compound  symmetry  system  method  specific surface energy [J m-2]
orthorhombic Co2NiSi6 (110)  Immm, no. 71  d_slab = 9.2 Å  MACE-MPA-0 (machine-learned potential)  1.39